DFT results

We ran r2SCAN+rVV10 on the strontium copper oxide SrCu$_{2}$O$_{3}$ in Cmmm, no. 65 and found that its calculated density is 5.60 g/cc, its energy above the convex hull of competing phases is 7 meV/atom and its E$_{coh}$ per atom is 4.71 eV/atom. We ran r2SCAN+U on the lithium vanadium oxide Li$_{5}$V$_{3}$O$_{8}$ in C2/m, no. 12 and found that its calculated density is 3.84 g/cc and its energy above the convex hull of competing phases is 34 meV/atom. When the actinium tin bromide AcSn$_{2}$Br$_{7}$ in P2$_{1}$, no. 4 is calculated with r2SCAN+rVV10, the calculated density is 4.85 g/cc and the E$_{coh}$ per atom is 3.51 eV/atom. When Sm$_{2}$Ta$_{2}$O$_{7}$Cl$_{2}$ in C2/m, no. 12 is calculated with r²SCAN, the calculated density is 7.46 g/cc and the energy above the convex hull of competing phases is -15 meV/atom. When CsCu(OH)$_{3}$ in Cmcm, no. 63 is calculated with r2SCAN+rVV10, the calculated density is 3.95 g/cc, the energy above the convex hull of competing phases is 77 meV/atom and the E$_{coh}$ per atom is 3.69 eV/atom. We ran GGA-PBE on the Ti-Co-Al compound Ti$_{3}$Co$_{5}$Al$_{3}$ in Imm2, no. 44 and found that its calculated density is 6.00 g/cc, its energy above the convex hull of competing phases is 34 meV/atom and its E$_{coh}$ per atom is 5.22 eV/atom. Measurements on Eu(OH)3 (P63/m) find a density of 5.37 g/cm³. When Eu(OH)$_{3}$ in Pmn2$_{1}$, no. 31 is calculated with r2SCAN+rVV10, the calculated density is 4.78 g/cc, the energy above the convex hull of competing phases is 27 meV/atom and the E$_{coh}$ per atom is 4.42 eV/atom. When the gadolinium rhodium arsenide GdRhAs in I4$_{1}$md, no. 109 is calculated with r²SCAN, the calculated density is 9.16 g/cc, the E$_{coh}$ per atom is 5.30 eV/atom and the total density of states (TDOS) at E$_{F}$ is 0.38 per eV per atom. We ran r2SCAN+rVV10 on the cesium copper fluoride CsCuF$_{4}$ in I4/mcm, no. 140 and found that its calculated density is 4.06 g/cc, its energy above the convex hull of competing phases is 85 meV/atom and its E$_{coh}$ per atom is 3.57 eV/atom. We ran GGA-PBE on the rhodium antimonide Rh$_{7}$Sb$_{8}$ in C2/m, no. 12 and found that its calculated density is 9.28 g/cc, its energy above the convex hull of competing phases is 30 meV/atom, its E$_{coh}$ per atom is 4.54 eV/atom and its total density of states (TDOS) at E$_{F}$ is 0.48 per eV per atom. When the cesium cobalt oxide Cs$_{8}$Co$_{5}$O$_{14}$ in P321, no. 150 is calculated with r2SCAN+U, the calculated density is 3.66 g/cc and the energy above the convex hull of competing phases is 151 meV/atom. We ran r2SCAN+rVV10 on Zn$_{2}$(Se$_{2}$)$_{2}$·11H$_{2}$O in P2$_{1}$, no. 4 and found that its calculated density is 2.35 g/cc, its energy above the convex hull of competing phases is 36 meV/atom and its E$_{coh}$ per atom is 3.44 eV/atom.